{"formula": "Au3Pd3Mg", "sg": "P6_3/m", "case": "(10-11) slab, 7.6 Å film", "xc": "PET-OMat-S (machine-learned potential)", "surface energy γ [J m-2]": 1.25}